Calculated properties

Ti substituting for Cd in wurtzite CdSe (space group P63mc) (5.56% Ti) was studied in r²SCAN, where its lattice parameter a equals 4.338 Å, its length of lattice vector c equals 7.075 Å, its average bond length at the dopant site (4 nearest neighbors) equals 2.574 Å and its atomic volume change ΔΩ/Ω0 equals -0.151 %.

A magnesium substitutional on manganese (MgMn) in trigonal MoMnInC (space group P-3m1, #164) (on 1 of 8 sublattice sites) was studied in r²SCAN, where its lattice parameter a equals 3.082 Å, its length of lattice vector c equals 13.55 Å, its average bond length at the dopant site (3 nearest neighbors) equals 2.219 Å and its atomic volume change ΔΩ/Ω0 equals 1.423 %.

Within r²SCAN, a gallium substitutional on silicon (GaSi) in orthorhombic Ag2SiS3 (space group Cmc21, #36) (on 1 of 6 sublattice sites) is found to have a lattice parameter a of 11.45 Å, a unit-cell parameter b of 7.060 Å, a length of lattice vector c of 6.345 Å, an average bond length at the dopant site (4 nearest neighbors) of 2.287 Å and an atomic volume change ΔΩ/Ω0 of 0.248 %.

Within r²SCAN, CrIr3 (space group P63/mmc) is found to have a lattice parameter a of 5.411 Å, a length of lattice vector c of 4.314 Å, a D_calc of 19.08 g/cm³, a mean nearest-neighbour distance of 2.656 Å and an average distance d_avg from Cr to the 12 nearest atoms of 2.681 Å.

Within r²SCAN, Nb substituting for Ti in TiCu2 (space group P6/mmm) (1 in 9) is found to have a lattice parameter a of 4.227 Å, a length of lattice vector c of 2.526 Å, an average bond length at the dopant site (14 nearest neighbors) of 2.721 Å and an atomic volume change ΔΩ/Ω0 of 0.558 %.

W4CoCuAl10 (space group Pmmm) was studied in GGA-PBEsol, where its lattice parameter a equals 3.751 Å, its unit-cell parameter b equals 7.477 Å and its length of lattice vector c equals 8.189 Å.

A bismuth substitutional on silver (BiAg) in rhombohedral SrAg3Se3 (space group R-3, #148) (on 1 of 12 sublattice sites) was studied in r²SCAN, where its lattice parameter a equals 7.606 Å, its length of lattice vector c equals 22.42 Å, its average bond length at the dopant site (7 nearest neighbors) equals 3.081 Å and its atomic volume change ΔΩ/Ω0 equals 3.945 %.

Within r²SCAN, triclinic In4GaBAs6 (space group P1, #1) is found to have a lattice parameter a of 4.095 Å, a unit-cell parameter b of 8.175 Å and a length of lattice vector c of 9.343 Å.